Relaxed structures from a DFT study of N on O's site next to Y on Hf's site in HfZrO4 (Pc); polar orthorhombic phase, Hf and Zr in alternate (001) planes, at a 3-fold site of O

They can include metastable forms, forms that only their symmetry keeps from distorting, and reference structures, such as a clean host or a free molecule. Many lattices were held, and may come from another functional. Learned potentials proposed many of the starting structures, and made any amorphous part.

A supercell with the defect (15 Hf, 1 N, 63 O, 1 Y and 16 Zr atoms), relaxed in r2SCAN:
96
Lattice="10.5309 0 -0.0159 -0.0154 5.0511 10.1562 5.2654 -10.1022 -0.008" pbc="T T T"
Hf 5.439 -8.913 0.019
Hf 8.084 -6.26 0.042
Hf 13.345 -6.233 -0.013
Hf 5.438 -3.872 0.025
Hf 2.842 -1.172 0.009
Hf 8.076 -1.211 -0.009
O 11.971 -5.216 1.224
O 6.68 -0.207 1.222
O 9.334 0.161 1.238
O 6.679 -5.264 1.286
O 4.058 -4.872 1.273
O 9.326 -4.859 1.262
O 1.438 -0.188 1.266
O 4.069 0.191 1.253
O 11.22 -7.93 1.733
O 5.939 -7.946 1.831
O 8.579 -7.228 1.801
O 13.881 -7.229 1.76
O 11.215 -2.862 1.76
O 3.337 -2.175 1.777
O 8.586 -2.153 1.834
O 5.925 -2.902 1.856
Zr 10.374 -6.241 2.511
Zr 7.726 -3.857 2.528
Zr 13.003 -3.846 2.498
Zr 10.382 -1.169 2.536
Zr 7.737 1.17 2.495
Zr 5.099 -6.237 2.556
Zr 5.117 -1.174 2.556
Zr 2.473 1.17 2.551
O 6.484 -5.244 3.836
O 11.735 -5.187 3.763
O 3.841 -4.827 3.813
O 9.115 -4.777 3.8
O 6.569 -0.254 3.766
O 1.206 -0.168 3.822
O 3.794 0.114 3.776
O 9.135 0.231 3.805
O 12.451 -7.818 4.14
O 9.746 -7.126 4.248
O 12.405 -2.822 4.297
O 7.159 -7.902 4.374
O 15.039 -7.21 4.398
O 7.166 -2.889 4.416
O 4.543 -2.204 4.387
O 9.797 -2.133 4.375
Hf 8.085 -6.191 5.03
Hf 13.238 -6.182 4.962
Hf 10.683 -3.839 5.041
Hf 8.052 -1.16 5.041
Hf 10.68 1.192 5.049
Hf 5.423 -3.898 5.095
Hf 2.787 -1.175 5.074
Y 5.427 1.218 5.084
O 11.937 -5.115 6.262
O 14.589 -5.044 6.333
O 9.295 -4.823 6.316
O 11.915 -0.181 6.321
O 9.282 0.221 6.346
O 6.726 -5.261 6.374
O 6.653 -0.297 6.395
O 3.975 0.122 6.405
O 3.318 -2.249 6.846
O 3.468 2.796 6.813
O 7.912 2.824 6.827
O 5.903 -2.964 6.937
O 11.2 -2.866 6.882
O 8.565 -2.133 6.904
O 11.139 2.184 6.889
N 6.429 2.449 6.895
Zr 10.35 -6.156 7.593
Zr 13.007 -3.897 7.603
Zr 7.745 -3.828 7.61
Zr 5.059 -1.222 7.611
Zr 10.376 -1.194 7.606
Zr 2.462 1.16 7.606
Zr 5.21 -6.177 7.686
Zr 7.728 0.95 7.7
O 11.78 -5.273 8.862
O 6.507 -5.224 8.918
O 9.119 -4.853 8.884
O 14.407 -4.874 8.88
O 6.45 -0.229 8.926
O 11.759 -0.187 8.873
O 9.156 0.13 8.945
O 3.837 0.191 8.912
O 12.437 -2.87 9.403
O 4.521 -2.202 9.434
O 9.796 -2.217 9.429
O 1.887 2.227 9.399
O 9.764 2.818 9.35
O 4.55 2.857 9.411
O 7.162 -2.866 9.459
O 7.216 2.088 9.585
Hf 10.708 -3.891 10.128
Hf 10.702 1.163 10.137

A supercell with the defect (15 Hf, 1 N, 63 O, 1 Y and 16 Zr atoms), relaxed in HSE06:
96
Lattice="10.5309 0 -0.0159 -0.0154 5.0511 10.1562 5.2654 -10.1022 -0.008" pbc="T T T"
Hf 5.441 -8.903 0.031
Hf 13.344 -6.238 -0.003
Hf 5.44 -3.866 0.035
Hf 10.715 -3.881 -0.012
Hf 2.842 -1.175 0.02
Hf 8.079 -1.214 -0.003
Hf 8.084 -6.264 0.054
O 11.985 -5.201 1.228
O 6.699 -0.191 1.226
O 9.348 0.153 1.245
O 6.695 -5.249 1.295
O 4.072 -4.883 1.279
O 9.342 -4.872 1.27
O 1.453 -0.173 1.277
O 4.086 0.177 1.262
O 11.235 -7.91 1.714
O 13.895 -7.243 1.748
O 11.229 -2.843 1.745
O 5.955 -7.925 1.819
O 8.595 -7.247 1.786
O 5.942 -2.884 1.844
O 3.351 -2.189 1.766
O 8.601 -2.17 1.815
Zr 10.371 -6.247 2.522
Zr 7.726 -3.852 2.541
Zr 13 -3.84 2.504
Zr 10.38 -1.169 2.544
Zr 7.734 1.176 2.505
Zr 5.097 -6.236 2.565
Zr 5.118 -1.176 2.568
Zr 2.471 1.172 2.566
O 6.471 -5.236 3.844
O 11.724 -5.177 3.766
O 3.829 -4.834 3.812
O 9.101 -4.79 3.808
O 1.192 -0.156 3.824
O 6.557 -0.24 3.77
O 3.783 0.102 3.782
O 9.122 0.222 3.81
O 12.431 -7.801 4.122
O 9.729 -7.144 4.232
O 12.396 -2.811 4.281
O 7.148 -7.893 4.36
O 15.025 -7.222 4.378
O 7.157 -2.876 4.397
O 4.536 -2.214 4.372
O 9.786 -2.145 4.355
Hf 8.086 -6.198 5.042
Hf 13.233 -6.181 4.96
Hf 8.05 -1.162 5.047
Hf 5.424 -3.893 5.105
Hf 10.682 -3.834 5.053
Hf 2.787 -1.183 5.085
Y 5.423 1.219 5.096
Hf 10.678 1.197 5.057
O 11.953 -5.104 6.265
O 14.607 -5.066 6.336
O 9.313 -4.84 6.327
O 11.923 -0.169 6.327
O 6.744 -5.244 6.385
O 6.662 -0.291 6.403
O 3.98 0.108 6.412
O 9.288 0.215 6.359
O 3.336 -2.272 6.831
O 3.474 2.782 6.805
O 7.88 2.799 6.798
O 5.92 -2.948 6.926
O 11.214 -2.846 6.865
O 8.581 -2.152 6.883
O 11.149 2.205 6.872
N 6.426 2.451 6.882
Zr 10.35 -6.171 7.606
Zr 13.005 -3.897 7.611
Zr 7.752 -3.822 7.623
Zr 5.059 -1.224 7.619
Zr 10.371 -1.196 7.614
Zr 2.46 1.158 7.614
Zr 5.226 -6.17 7.698
Zr 7.719 0.955 7.711
O 11.769 -5.261 8.862
O 6.501 -5.207 8.928
O 9.109 -4.866 8.889
O 14.399 -4.884 8.88
O 6.433 -0.215 8.928
O 11.74 -0.171 8.874
O 9.137 0.117 8.949
O 3.819 0.178 8.915
O 9.757 2.808 9.328
O 7.155 -2.85 9.443
O 12.428 -2.857 9.384
O 4.514 -2.212 9.421
O 9.786 -2.231 9.407
O 1.878 2.241 9.382
O 4.542 2.846 9.399
O 7.206 2.102 9.567
Hf 10.708 -3.887 10.136

A supercell with the defect (15 Hf, 1 N, 63 O, 1 Y and 16 Zr atoms), relaxed in PBEsol:
96
Lattice="10.5309 0 -0.0159 -0.0154 5.0511 10.1562 5.2654 -10.1022 -0.008" pbc="T T T"
Hf 5.44 -8.911 0.019
Hf 8.086 -6.261 0.042
Hf 13.345 -6.234 -0.013
Hf 5.44 -3.871 0.023
Hf 2.845 -1.173 0.009
Hf 8.078 -1.212 -0.011
O 11.972 -5.214 1.232
O 6.681 -0.205 1.229
O 9.333 0.162 1.246
O 6.681 -5.262 1.293
O 4.06 -4.873 1.279
O 9.328 -4.86 1.27
O 1.437 -0.188 1.274
O 4.07 0.191 1.26
O 11.226 -7.924 1.726
O 5.945 -7.941 1.828
O 8.585 -7.232 1.799
O 13.886 -7.232 1.759
O 11.221 -2.858 1.759
O 3.343 -2.178 1.775
O 8.591 -2.157 1.83
O 5.931 -2.897 1.85
Zr 10.372 -6.243 2.511
Zr 7.724 -3.858 2.527
Zr 13.002 -3.847 2.497
Zr 10.38 -1.167 2.534
Zr 2.471 1.167 2.55
Zr 7.733 1.169 2.495
Zr 5.098 -6.235 2.555
Zr 5.116 -1.171 2.556
O 6.482 -5.244 3.84
O 11.734 -5.187 3.765
O 3.841 -4.825 3.815
O 9.113 -4.778 3.804
O 1.205 -0.169 3.824
O 6.563 -0.248 3.771
O 3.795 0.116 3.779
O 9.133 0.231 3.808
O 12.446 -7.822 4.138
O 9.748 -7.128 4.247
O 12.407 -2.826 4.293
O 7.16 -7.904 4.367
O 15.038 -7.209 4.389
O 7.165 -2.888 4.407
O 4.543 -2.201 4.381
O 9.797 -2.132 4.368
Hf 8.086 -6.191 5.03
Hf 13.235 -6.182 4.958
Hf 10.684 -3.839 5.041
Hf 8.053 -1.159 5.038
Hf 10.682 1.194 5.046
Hf 5.423 -3.897 5.095
Hf 2.788 -1.175 5.072
Y 5.428 1.218 5.088
O 11.935 -5.119 6.269
O 14.588 -5.052 6.34
O 9.293 -4.821 6.323
O 11.914 -0.18 6.328
O 6.728 -5.258 6.381
O 6.648 -0.298 6.398
O 3.973 0.123 6.409
O 9.282 0.221 6.353
O 3.325 -2.256 6.84
O 3.467 2.795 6.812
O 7.893 2.809 6.812
O 5.908 -2.959 6.935
O 11.205 -2.863 6.879
O 8.568 -2.135 6.899
O 11.144 2.19 6.885
N 6.431 2.454 6.892
Zr 10.344 -6.16 7.59
Zr 13.005 -3.9 7.601
Zr 7.744 -3.828 7.61
Zr 5.054 -1.219 7.609
Zr 10.373 -1.193 7.604
Zr 2.457 1.16 7.606
Zr 5.216 -6.172 7.691
Zr 7.722 0.941 7.699
O 11.78 -5.278 8.864
O 6.51 -5.221 8.924
O 9.119 -4.851 8.887
O 14.408 -4.872 8.883
O 6.446 -0.232 8.929
O 11.756 -0.187 8.876
O 9.154 0.132 8.949
O 3.834 0.191 8.914
O 9.768 2.822 9.346
O 12.438 -2.873 9.395
O 4.521 -2.2 9.428
O 9.797 -2.215 9.421
O 1.886 2.226 9.394
O 4.549 2.858 9.405
O 7.164 -2.868 9.454
O 7.218 2.086 9.575
Hf 10.711 -3.893 10.123
Hf 10.704 1.163 10.138

A supercell with the defect (15 Hf, 1 N, 63 O, 1 Y and 16 Zr atoms), relaxed in RPBE:
96
Lattice="10.5309 0 -0.0159 -0.0154 5.0511 10.1562 5.2654 -10.1022 -0.008" pbc="T T T"
Hf 5.437 -8.918 0.007
Hf 8.084 -6.259 0.032
Hf 5.437 -3.874 0.014
Hf 2.844 -1.174 -0.002
O 11.953 -5.231 1.223
O 6.66 -0.223 1.221
O 4.05 0.206 1.249
O 9.314 0.172 1.232
O 6.66 -5.28 1.281
O 4.041 -4.859 1.269
O 9.307 -4.846 1.256
O 1.418 -0.204 1.259
O 11.206 -7.943 1.756
O 8.563 -7.213 1.827
O 13.866 -7.216 1.78
O 11.203 -2.874 1.78
O 3.325 -2.161 1.795
O 5.924 -7.961 1.852
O 5.911 -2.913 1.873
O 8.573 -2.141 1.855
Zr 5.094 -6.234 2.545
Zr 10.367 -6.236 2.499
Zr 7.719 -3.862 2.512
Zr 13 -3.851 2.488
Zr 5.113 -1.166 2.547
Zr 10.375 -1.163 2.524
Zr 2.469 1.161 2.536
Zr 7.73 1.166 2.484
O 6.493 -5.258 3.823
O 11.746 -5.202 3.751
O 3.851 -4.815 3.806
O 9.124 -4.763 3.785
O 6.57 -0.261 3.76
O 1.218 -0.185 3.811
O 3.809 0.135 3.77
O 9.144 0.244 3.791
O 12.478 -7.852 4.165
O 9.783 -7.101 4.275
O 12.427 -2.845 4.313
O 15.062 -7.188 4.415
O 7.184 -2.908 4.43
O 4.561 -2.182 4.403
O 9.818 -2.111 4.392
O 1.92 2.176 4.398
Hf 8.087 -6.191 5.019
Hf 13.24 -6.188 4.957
Hf 10.683 -3.841 5.028
Hf 8.052 -1.159 5.031
Hf 10.684 1.191 5.037
Hf 5.423 -3.901 5.084
Hf 2.791 -1.171 5.063
Y 5.433 1.219 5.077
O 11.918 -5.132 6.26
O 14.57 -5.029 6.333
O 9.276 -4.807 6.31
O 11.903 -0.194 6.317
O 9.271 0.231 6.336
O 6.711 -5.276 6.366
O 6.634 -0.305 6.384
O 3.97 0.142 6.396
O 3.46 2.806 6.832
O 11.187 -2.884 6.907
O 3.304 -2.234 6.866
O 8.55 -2.118 6.929
O 11.129 2.171 6.908
N 6.431 2.44 6.91
O 7.917 2.835 6.856
O 5.889 -2.976 6.956
Zr 10.346 -6.152 7.576
Zr 13.003 -3.904 7.592
Zr 7.738 -3.833 7.598
Zr 5.053 -1.218 7.599
Zr 10.374 -1.192 7.594
Zr 2.456 1.158 7.595
Zr 5.199 -6.176 7.672
Zr 7.724 0.937 7.685
O 11.789 -5.291 8.854
O 6.515 -5.244 8.904
O 14.414 -4.861 8.87
O 9.129 -4.838 8.871
O 6.459 -0.251 8.917
O 11.77 -0.205 8.864
O 9.169 0.145 8.932
O 3.849 0.205 8.899
O 12.457 -2.895 9.42
O 4.539 -2.182 9.448
O 9.816 -2.193 9.448
O 1.905 2.202 9.415
O 9.78 2.839 9.363
O 4.567 2.875 9.419
O 7.183 -2.893 9.476
O 7.235 2.063 9.601
Hf 10.709 -3.893 10.118
Hf 13.329 -1.181 10.133
Hf 10.704 1.162 10.128
Hf 8.057 3.838 10.138
